DFT results

HSE06+D3(BJ) predicts that tetragonal Ca2NiO3Br (space group P4/nmm) has a magnetic moment per atom of 0.1 μB/atom.

PET-OMat-S (machine-learned potential) predicts that monoclinic TaAg5 (space group C2/m) has a lowest ω_opt(Γ) (< 0 if imaginary) of 58.31 1/cm.

PBEsol predicts that MgCdB4 (space group Pmmm) has a reflectivity R(λ = 589 nm) of 69.26 %, a RI at 589 nm of 1.013, an extinction coefficient at 589 nm of 3.022, a RI at 193 nm of 3.262 and an extinction coefficient at 193 nm of 1.643.

MACE-MPA-0 (machine-learned potential) predicts that Ba3WN3 (space group Cmcm) (remark: without LO-TO splitting) has an ω_max(Γ) of 718 1/cm.

HSE06 predicts that K2CN2 (space group C2/m) has an effective mass of electrons of 0.69 m_e.

EAM (force field) predicts that Ni5Cu7 (space group P3m1) has a Hill shear modulus of 59.58 GPa, an E_Hill of 158.3 GPa, an elastic stiffness coefficient c11 of 243.9 GPa, an elastic stiffness coefficient c12 of 127.6 GPa, an elastic stiffness coefficient c13 of 86.87 GPa and an elastic stiffness coefficient c33 of 293.9 GPa.

LDA gives CdI2-type VTe2 a magnetic moment per atom of 0.2 μB/atom.

rev-vdW-DF2 predicts that orthorhombic In2B3N4As (space group Imm2) ((001) biaxial strain, ε = +4.5%) (remark: doubtful: the k-mesh, or the interpolation on it, may be too coarse) has a D(E) averaged from about 0.2 eV below to about 0.2 eV above EF of 0.249 states/eV per atom.